Calculated properties

potassium manganese fluoride KMnF3 (P2_1/m, #11), (001)-oriented surface, 8.8-Å-thick slab | LDA+U (remark: not the ground state) | ionization potential: 4.96 eV
CoBaTe2O8 (C2/m, #12), (100)-oriented surface, 12.7-Å-thick slab | HISS | ionization potential: 7.16 eV